{"compound": "ordered In0.5Ga0.5N", "space_group": "P3m1", "system": "at p = 6 GPa", "method": "PBE", "a [Å]": 3.350, "lattice constant c [Å]": 5.500, "mass per unit volume [g cm⁻³]": 6.603, "average nearest-neighbor distance [Å]": 1.992}
{"compound": "Li4AuCuSb2", "space_group": "R3m", "system": "+3% biaxial strain in the (0001) plane", "method": "PBEsol", "out-of-plane strain normal to (0001) [%]": -0.805}
{"compound": "InAlSc3YN6", "space_group": "Pmm2", "method": "PBEsol", "a [Å]": 3.194, "length of lattice vector b [Å]": 4.576, "lattice constant c [Å]": 9.526, "mass per unit volume [g cm⁻³]": 5.363, "average nearest-neighbor distance [Å]": 2.221}
{"compound": "Mg3Zn4S2Se5", "space_group": "R3m", "system": "+2.25% shear strain between [1-100] and [0001]", "method": "PBE+D3", "calculated band gap [eV]": 1.38}
{"compound": "Al2Ga", "space_group": "I4/mmm", "system": "at p = 2.5 GPa", "method": "PBEsol", "remark": "doubtful", "lattice constant c [Å]": 11.70}
{"compound": "Nb5As6", "space_group": "P6_3/mcm", "method": "r2SCAN", "V/N [Å³/atom]": 18.9}
{"compound": "Ruddlesden–Popper V2Sr3O7", "method": "PBEsol", "heat of formation [eV atom⁻¹]": -2.90}
{"compound": "InGaAlP3", "space_group": "Cc", "method": "PET-OMAD-S+D3(BJ) (machine-learned potential)", "V/N [Å³/atom]": 21.3}